{"formula": "BaMoCl6", "sg": "R-3", "xc": "DFT-PBEsol", "formation energy [eV/atom]": -1.50}
{"formula": "CsAuHgTe2", "sg": "Cmme", "xc": "DFT-PBEsol", "formation energy [eV/atom]": -0.43}
{"formula": "B5P2AsSb2", "sg": "P1", "case": "P1 order with 44% unlike pairs", "xc": "DFT-HSE06", "formation energy [eV/atom]": -0.03}
{"formula": "Rb2K2MgP2", "sg": "R-3m", "xc": "DFT-PBEsol", "formation energy [eV/atom]": -0.30}
{"formula": "Sn2VSe5Te", "sg": "P3m1", "xc": "DFT-r2SCAN", "remark": "doubtful: it includes the strain energy of another functional's geometry", "formation energy [eV/atom]": -0.44}
{"formula": "RbSnTe2", "sg": "I4/mcm", "xc": "optB86b-vdW", "remark": "doubtful: it includes the strain energy of another functional's geometry", "formation energy [eV/atom]": -0.60}
{"formula": "PZT 50/50", "sg": "P4/mmm", "xc": "DFT-HSE06", "remark": "doubtful: it includes the strain energy of another functional's geometry", "formation energy [eV/atom]": -2.45}
{"formula": "Ca2Pd3AgGa4", "sg": "P-4m2", "xc": "DFT-r2SCAN", "formation energy [eV/atom]": -0.64}
{"formula": "HfTaV2Ge2", "sg": "P4mm", "xc": "LAK", "formation energy [eV/atom]": -0.53}
{"formula": "CoPt3Ni2V3", "sg": "Imm2", "xc": "DFT-HSE06", "remark": "doubtful: it includes the strain energy of another functional's geometry", "formation energy [eV/atom]": 0.16}
{"formula": "UFe2In", "sg": "Fm-3m", "xc": "DFT-PBEsol", "remark": "doubtful", "formation energy [eV/atom]": 0.16}
{"formula": "As10Te3", "sg": "R-3m", "xc": "SG4", "remark": "doubtful: it includes the strain energy of another functional's geometry", "formation energy [eV/atom]": 0.03}
{"formula": "Bi3O", "sg": "P6_3/mcm", "xc": "DFT-PBEsol", "formation energy [eV/atom]": -0.26}
{"formula": "ZrRh5", "sg": "Cmmm", "xc": "DFT-r2SCAN", "formation energy [eV/atom]": -0.46}
{"formula": "Li2UF8", "sg": "I4/mmm", "xc": "DFT-PBEsol", "formation energy [eV/atom]": -3.09}
{"formula": "manganese tellurite", "sg": "P2_1/c", "xc": "MS2", "remark": "not the ground state; doubtful: it includes the strain energy of another functional's geometry", "formation energy [eV/atom]": -1.38}